HSE gives S3O7 (P1) a calculated minimum vertical gap between the valence and conduction bands of 5.16 eV. r²SCAN+rVV10 gives defect chalcopyrite CdIn2Te4 (I-4) an E_form of -0.5 eV/atom. r²SCAN+U gives NiSn2F6 (Pa-3) a ρ of 4.39 g/cm³ and an energy above the convex hull of competing phases of 28 meV per atom. r²SCAN predicts that the (010) face of HfZr2O6 (Pbca) has a surface energy of 1.8 J/m². r²SCAN+U gives Ca8Cr7NbO32 (I222) (remark: the magnetic order is undecided) a net magnetization of 0.0 μB/atom. r²SCAN predicts that BaNb2O6 (barium metaniobate) (P-1) has a bulk modulus B of 85 GPa. r²SCAN predicts that U4Hf5P10 (P-1) has an E_form of -1.3 eV/atom. r²SCAN predicts that CsBa3Ge4 (Pmmn) has an E_form of -0.6 eV/atom. GGA-PBEsol gives the (100) face of La3BC2N (Cmcm) a WF of 2.3 eV. r²SCAN predicts that CsSc2OTe2 (P4/mmm) has a net magnetization of 0.0 μB/atom. r²SCAN+rVV10 predicts that GdSeI (Pmmn) has a calculated band-gap energy of 2.4 eV. r²SCAN gives Sr(NO3)2 (strontium nitrate) (Pa-3) a net magnetization of 0.0 μB/atom.